First-principles data

According to DFT (r2SCAN), the Heusler Pd$_2$TiIn(331) surface has a surface energy of 1.5 J m-2. According to r2SCAN+U+rVV10, the NiGeO$_3$(0001) surface (R$\bar{3}$, No. 148) has a surface energy of 1.3 J m-2. According to DFT (r2SCAN), the SrCaGe(100) surface (Pnma, No. 62) has a surface energy of 0.7 J m-2. At the DFT (r2SCAN) level, the 10H-ZnS(11$\bar{2}$0) surface (P6$_3$mc, No. 186) shows a surface energy of 0.5 J m-2. According to DFT (r2SCAN), the Sr$_2$Pt$_2$Cd(101) surface (Immm, No. 71) has a surface energy of 0.8 J m-2. According to DFT (r2SCAN), the (105) surface of Ti4Ga2AlGe5 (I-4m2) has a surface energy of 1.5 J m-2. According to DFT (r2SCAN), the InGa$_2$P$_3$(101) surface (Cc, No. 9) has a surface energy of 0.8 J m-2. According to DFT (r2SCAN), the NaBiSe$_2$(10$\bar{1}$1) surface (R$\bar{3}$m, No. 166) has a surface energy of 0.4 J m-2. According to r2SCAN+rVV10, the Sc$_2$MgO(10$\bar{1}$7) surface (R$\bar{3}$m, No. 166) has a surface energy of 1.3 J m-2. According to r2SCAN+U, the CrVO4-type InVO$_4$(010) surface has a surface energy of 0.9 J m-2. According to DFT (r2SCAN), the (100) Sc₃AuN surface (Pm-3m) has a surface energy of 1.4 J m-2. According to DFT (r2SCAN), the Rh$_5$Pt$_2$(105) surface (I4/mmm, No. 139) has a surface energy of 2.2 J m-2.